crystal	space group	system	method	remark	reorganisation energy λ for q = +1, starting at the q = 0 equilibrium geometry [eV]	S (q = +1, from the q = 0 geometry)	effective vibrational energy ħΩ of the charge +1 state along the +1/0 configuration coordinate [meV]	reorganisation energy λ for q = 0, starting at the q = +1 equilibrium geometry [eV]	S (q = 0, from the q = +1 geometry)	effective vibrational energy ħΩ of the charge 0 state along the +1/0 configuration coordinate [meV]
Si (silicon)	-	C–Bi defect pair (Cᵢ–Bi(Si)), overall spin moment 0 μB when the defect charge is +1, 1 μB when it is 0, metastable arrangement when it is 0	DFT (r2SCAN)	such values missed their lab check	0.12	5.9	20	0.10	4.5	22
α-Al2O3	R-3c	Tc on Al's site, net spin 3 μB at charge +1 and 2 μB at charge 0	DD-r2SCAN	such values missed their lab check	1.12	12	84	1.12	12	83